Simulation summary

We ran HSE on Cu₂Ni₃Se₈ (space group C2/m, monoclinic) and found that its calculated electronic band gap is 0.00 eV.

We ran HSE on FeIrO4 (space group P2/c) and found that its calculated Eg (one spin channel) is 1.99 eV.

When Ti₃ZnC (space group Cmcm, orthorhombic) is calculated with r²SCAN, the average Ti Bader charge is 1.25 e, the average Zn Bader charge is -1.55 e and the average C Bader charge is -2.21 e.

When YZr₅N₆ (space group C2/m, monoclinic) is calculated with r²SCAN, the Drude plasma frequency is 6.58 eV, the root mean square (RMS) electron velocity on the Fermi surface is 8.27 ×10⁵ m/s, the ρ0λ product is 9.91 ×10⁻¹⁶ Ω m², the ωp,min is 6.21 eV, the plasma frequency along the direction where it is highest is 7.10 eV and the resistivity scaling figure of merit ρλ for the best axis is 8.70 ×10⁻¹⁶ Ω m².

When Y₆SnSe₄ (space group Cmcm, orthorhombic) is calculated with r2SCAN+rVV10, the NN Y–Se separation is 2.78 angstrom and the NN Y–Sn separation is 3.06 angstrom.

When Cs₂MgZnSb₂ (space group Ibam, orthorhombic) is calculated with r2SCAN+rVV10, the magnitude of the Mg quadrupole coupling constant is 1.79 MHz, the highest Mg NQR frequency is 0.490 MHz, the Vzz(Zn) is 0.54 ×10²¹ V/m², the EFG asymmetry parameter η at the Zn site is 0.65, the magnitude of the Zn quadrupole coupling constant is 1.59 MHz and the highest Zn NQR frequency is 0.445 MHz.

When CsAl(NH₂)₄ (space group P4/n, tetragonal) is calculated with HSE, the calculated smallest valence-to-conduction band separation at the same k-point is 4.99 eV and the calculated electronic band gap Eg with SOC included is 4.94 eV.

When Ti10RhSb5 (space group I422) is calculated with r²SCAN, the interband imaginary permittivity ε″ at 0.5 eV is 79, the interband imaginary permittivity ε″ at 0.75 eV is 61, the interband imaginary permittivity ε″ at 1 eV is 41, the interband imaginary permittivity ε″ at 1.25 eV is 33, the interband imaginary permittivity ε″ at 1.5 eV is 22 and the interband imaginary permittivity ε″ at 2 eV is 13.